{"formula": "one NH3 molecule on free-standing monolayer h-BN with a ten-atom hole (two fused rings) whose 8 rim atoms each carry one H", "case": "the relaxed defect's two sides differ, and one is called the upper", "xc": "r2SCAN+rVV10", "remark": "r2SCAN+rVV10 missed its lab check on the few such cases measured; a lower path may be missing", "barrier to pass through the sheet from its physisorption well on the upper side [eV]": 0.272}